Computed values

- InGaNSb [P3m1]: PBEsol density of states within about 0.2 eV of the Fermi level 0.215 states/eV per atom
- Zr2TiC3 [Immm], (001) surface, 4.9 Å film: PBE density of states within about 0.2 eV of the Fermi level 0.452 states/eV per atom
- VSnS<sub>4</sub> [C2/m], two-dimensional structure, N = 2 layers: rVV10 density of states within about 0.2 eV of the Fermi level 0.382 states/eV per atom, spin polarisation near the Fermi level 68.75 %, largest spin moment on one atom 0.686 μB
- CdNiSe<sub>2</sub> [R3m], (11-20) facet, film 4.1 angstroms in thickness: PBEsol density of states within about 0.2 eV of the Fermi level 0.750 states/eV per atom, spin polarisation near the Fermi level 19.69 %, largest spin moment on one atom 0.423 μB
- AuCdSb [F-43m], (1 1 0) facet, film 7.1 angstroms in thickness: LDA density of states within about 0.2 eV of the Fermi level 0.454 states/eV per atom
- Co<sub>2</sub>NiSi<sub>6</sub> [I4/mmm], (1 0 0) facet, film 5.6 angstroms in thickness: PBE density of states within about 0.2 eV of the Fermi level 0.480 states/eV per atom
- Y<sub>2</sub>CH<sub>2</sub> [P-3m1]: r²SCAN (remark: doubtful) density of states within about 0.2 eV of the Fermi level 0.055 states/eV per atom
- NiZnAl<sub>4</sub> [I422], (1 0 0) facet, film 6.0 angstroms in thickness: PBEsol density of states within about 0.2 eV of the Fermi level 0.415 states/eV per atom
- NbWCN [Cm]: PBE density of states within about 0.2 eV of the Fermi level 0.130 states/eV per atom
- TiWNi<sub>2</sub> [P4/mmm], (1 1 0) facet, film 5.6 angstroms in thickness: PBEsol density of states within about 0.2 eV of the Fermi level 1.171 states/eV per atom, spin polarisation near the Fermi level 0.88 %, largest spin moment on one atom 0.423 μB
- TaNbC2 [P-6m2], (11-20) surface, 6.1 Å film: PBE density of states within about 0.2 eV of the Fermi level 0.450 states/eV per atom
- Fe [Fm-3m]: LDA (remark: doubtful) density of states within about 0.2 eV of the Fermi level 1.603 states/eV per atom, mean Fermi velocity 3.804 10⁵ m/s